Computed values

At the r²SCAN level, the monoclinic MgCd2SeTe2(010) surface in Cm (t_film = 9.0 Å) shows a mean distance to the closest neighbouring atom of 2.647 Å, a film thickness measured between the outermost atomic centers of 7.406 Å and a closest atom–atom distance of 2.502 Å.